Simulation summary

Crystal; Symmetry; System; Functional; Result; experiment
HfNbN2; Ama2; -; r2SCAN; formation enthalpy -1.56 eV/atom; -
NaF₂; -; 2D sheet; PBEsol; "average nearest-neighbor distance 2.090 Å; vertical height h between the lowest and highest atoms 0.000 Å; unit-cell parameter a 4.086 Å; b lattice parameter 7.725 Å; avg. NN distance at the Na site (4 neighbors) 2.185 Å"; -
MgCdTe₂; I4̄2d; -; SevenNet-l3i5 (machine-learned potential); volume 35.4 Å3/atom; -
AlSb; F4̄3m; +3% biaxial strain in the (110) plane; PBE; "density ρ 3.923 g cm⁻³; average nearest-neighbor distance 2.716 Å; shortest bond length from Al to its first coordination sphere 2.716 Å; longest Al bond length in the first coordination shell 2.756 Å; perpendicular strain ε⊥ along the (110) normal -1.545 %"; unstrained AlSb (zincblende, F-43m): density = 4.23 g/cm³